Calculated properties

Crystal  Symmetry  Functional  Remark  Alloy formation enthalpy from the Pm-3m parent compounds AuCu₃ and AuAg₃ [meV/atom]
Ag₂AuCu  No. 123  HISS  doubtful: the cell and its end members may not have kept one structure  44.91